gas-phase dissociative electron attachment e⁻ + ZrCpBr → ZrBr + Cp⁻ by B2GP-PLYP-D3(BJ)//ωB97X-D3(BJ) (remark: not checked against measurements; a ground state's spin is unsure) → thermodynamic energy threshold E$_{thr}$ at 0 K 3.38 eV
4H-SiC, substitutional selenium impurity at the carbon site, lowest-energy configuration for each charge state by DFT-r2SCAN (remark: not checked against measurements) → lowest principal elastic dipole moment at charge 0 (positive sign: defect expands the lattice) 19.0 eV, middle principal value of the elastic dipole tensor P$_{ij}$ at q = 0 (positive = expands the crystal) 20.0 eV, maximum eigenvalue of the elastic dipole tensor P$_{ij}$ for q = 0 (positive = expansive) 24.4 eV